With DFT (PBE), we obtain for In4AuAg3N4I4 (C2) (+2.4% [010] uniaxial strain, lateral dimensions fixed) an E_strain of 2.449 meV per atom and a uniaxial tensile stress (negative in compression) of 1.368 GPa. Calculations on Pb2SbVO6 (Amm2) (+2.25% biaxial strain parallel to (100)) with PET-MAD-S 1.6 (machine-learned potential) yield an E_strain of 3.599 meV per atom and a ⟨σ∥⟩ (tension positive) of 1.428 GPa. With DFT-LDA, we obtain for NaLiTaVO6 (R3) (+2.4% biaxial strain in the (11-20) plane) an E_strain of 8.272 meV per atom and a ⟨σ∥⟩ (tension positive) of 5.489 GPa. With MACE-MPA-0 (machine-learned potential), we obtain for Fe2CoPt intermetallic (Amm2) (-1.5% uniaxial deformation along [001]) an E_strain of 1.146 meV per atom and a uniaxial tensile stress (negative in compression) of -1.827 GPa. Calculations on 10H-zinc sulphide (+1.5% uniaxial deformation along [0001]) with PET-MAD-S 1.6 (machine-learned potential) yield an E_strain of 1.505 meV per atom and a uniaxial tensile stress (negative in compression) of 1.706 GPa. With r2SCAN+SOC, we obtain for zinc-blende cadmium telluride (+1% [111] uniaxial strain, lateral dimensions fixed) an E_strain of 0.740 meV per atom and a uniaxial tensile stress (negative in compression) of 0.661 GPa. Calculations on WSiC2 (P3m1) (+0.75% biaxial strain in the (0001) plane) with MACE-MPA-0 (machine-learned potential) yield an E_strain of 1.506 meV per atom and a ⟨σ∥⟩ (tension positive) of 2.743 GPa. Calculations on SnSi5C3Ge3 (P3m1) (+1% [0001] uniaxial strain, lateral dimensions fixed) with PET-MAD-S 1.6 (machine-learned potential) yield an E_strain of 1.279 meV per atom and a uniaxial tensile stress (negative in compression) of 2.545 GPa. With PET-MAD-S 1.6 (machine-learned potential), we obtain for In2Na2GeS6 (Cc) (+1.6% uniaxial deformation along [001]) an E_strain of 0.774 meV per atom and a uniaxial tensile stress (negative in compression) of 0.620 GPa. With PBE+D3(BJ), we obtain for InGaPAs (Pmm2) (+1% biaxial strain in the (100) plane) an E_strain of 2.124 meV per atom and a ⟨σ∥⟩ (tension positive) of 1.376 GPa. Calculations on MnCoPtPd (Pmm2) (-0.5% uniaxial strain along [100]) with PET-OMat-S (machine-learned potential) yield an E_strain of 0.217 meV per atom and a uniaxial tensile stress (negative in compression) of -0.986 GPa. Calculations on the zirconium aluminum antimonide Zr10Al3Sb3 (P-62m) (+2.4% biaxial strain parallel to (0001)) with SevenNet-l3i5 (machine-learned potential) yield an E_strain of 12.59 meV per atom and a ⟨σ∥⟩ (tension positive) of 3.790 GPa. With DFT (PBE), we obtain for a sheet of GeBi2Te4 (+1.5% biaxial strain in its plane) an E_strain of 2.798 meV per atom and a mean normal membrane stress (tension positive) of 1.407 N/m. Calculations on a sheet of WSTe (-1% biaxial strain in its plane) with r2SCAN meta-GGA yield an E_strain of 3.328 meV per atom and a mean normal membrane stress (tension positive) of -1.520 N/m. With DFT (PBEsol), we obtain for the scandium lead tin oxide Sc2PbSnO6 (R3) (strained +6.75% in shear between [1-100] and [11-20]) an E_strain of 11.66 meV per atom and a τ of 4.266 GPa. With MACE-MPA-0 (machine-learned potential), we obtain for the magnesium scandium carbide MgSc2C2 (P-6m2) (-1% biaxial strain parallel to (0001)) an E_strain of 2.206 meV per atom and a ⟨σ∥⟩ (tension positive) of -2.404 GPa. With PET-MAD-S 1.6 (machine-learned potential), we obtain for the thallium zinc titanium sulfide Tl2ZnTiS4 (C2/m) (strained +4.5% in shear between [100] and [010]) an E_strain of 2.853 meV per atom and a τ of 0.894 GPa. With PET-OMat-S (machine-learned potential), we obtain for the scandium yttrium nitride Sc2YN3 (I4/mmm) (+0.8% biaxial strain parallel to (001)) an E_strain of 1.860 meV per atom and a ⟨σ∥⟩ (tension positive) of 2.881 GPa. With DFT (PBE), we obtain for BaPbZr2O6 (Pmm2) (-0.8% uniaxial strain along [001]) an E_strain of 0.473 meV per atom and a uniaxial tensile stress (negative in compression) of -1.278 GPa. Calculations on Hf2GeSiO8 (Pm) (+1.5% shear strain between [001] and [010]) with PET-OMat-S (machine-learned potential) yield an E_strain of 0.887 meV per atom and a τ of 1.760 GPa. With DFT-LDA, we obtain for GaLiCs2H4F2 (C2/m) (+1% uniaxial deformation along [001]) an E_strain of 0.324 meV per atom and a uniaxial tensile stress (negative in compression) of 0.699 GPa. With SevenNet-l3i5 (machine-learned potential), we obtain for SnSiC2 (P63mc) (-0.75% uniaxial deformation along [11-20]) an E_strain of 0.533 meV per atom and a uniaxial tensile stress (negative in compression) of -1.726 GPa. With DFT (PBEsol), we obtain for CdZnHg2Te4 (P-42m) (+2% uniaxial strain along [001]) an E_strain of 1.066 meV per atom and a uniaxial tensile stress (negative in compression) of 0.567 GPa. Calculations on Sn2Ge2Se3Te (Pm) (-1.5% biaxial strain parallel to (001)) with rev-vdW-DF2 yield an E_strain of 3.324 meV per atom and a ⟨σ∥⟩ (tension positive) of -1.259 GPa. With PET-MAD-S 1.6 (machine-learned potential), we obtain for CuInTe2 (I-42d) (+2.25% biaxial strain in the (110) plane, other dimensions held) an E_strain of 10.19 meV per atom and a ⟨σ∥⟩ (tension positive) of 2.254 GPa. Calculations on the scandium aluminum nitride Sc3AlN4 (I4/mmm) (+0.5% biaxial strain parallel to (001)) with r2SCAN meta-GGA yield an E_strain of 0.599 meV per atom and a ⟨σ∥⟩ (tension positive) of 2.093 GPa. Calculations on InSbSeTe2 (Imm2) (-1.2% biaxial strain parallel to (001)) with SevenNet-l3i5 (machine-learned potential) yield an E_strain of 1.596 meV per atom and a ⟨σ∥⟩ (tension positive) of -0.714 GPa. With revPBE, we obtain for cubic CsO4Cl (+3.6% biaxial strain parallel to (111)) an E_strain of 2.408 meV per atom and a ⟨σ∥⟩ (tension positive) of 0.441 GPa. With PET-OMat-S (machine-learned potential), we obtain for Ba4HfZrTi2O12 (Amm2) (-1% biaxial strain in the (100) plane) an E_strain of 2.292 meV per atom and a ⟨σ∥⟩ (tension positive) of -2.671 GPa. Calculations on the tin silicide SnSi3 (P-4m2) (+2.25% uniaxial deformation along [110]) with GFN1-xTB (tight binding) yield an E_strain of 2.525 meV per atom and a uniaxial tensile stress (negative in compression) of 1.503 GPa. With PET-MAD-S 1.6 (machine-learned potential), we obtain for Fe2Co intermetallic (R32) (-0.75% biaxial strain parallel to (0001)) an E_strain of 2.088 meV per atom and a ⟨σ∥⟩ (tension positive) of -4.588 GPa. Calculations on zinc metastannate (P2/c) (-1% biaxial strain parallel to (001)) with r2SCAN meta-GGA yield an E_strain of 1.812 meV per atom and a ⟨σ∥⟩ (tension positive) of -2.645 GPa.